PBEsol ΔSCF on r2SCAN+rVV10 geometries predicts that a surface Y atom (bonded to 5 O, and to F and O of the adsorbate; 1.6 Å below the adsorbate-free surface's top heavy atom) beside the adsorbed product of the step OH* + CF3COOH → O2CCF3* + H2O on Y2O3(111) (bixbyite, hydroxylated, bridging OH: 3.1 nm⁻²) (coverage 0.52 × 10¹⁴ cm⁻²) (remark: its lab check passed, but had no case like this; its calibration, in a metal, may not carry over; the product may have lower forms; less sure for a transition metal in a compound) has a core-level Y 3d5/2 binding energy (from the vacuum level of the adsorbate-free surface, calibrated to one measured line) of 160.09 eV.